Q: What does r²SCAN+rVV10 give for the reaction Si-H + HF → Si-F + H2 of one molecule with one Si-H bond in amorphous Si36N22C28H54 (SiCN:H, [H] = 39 at.%) (at one 1.5 Å bond picked for a low product, with the attacked Si bonded to 1 H, 2 N and 1 C, and the leaving H to 1 Si) (remark: not checked against measurements; the glass is a bond-switching model)?
A: The encounter complex energy relative to the infinitely separated molecule and glass is -0.41 eV.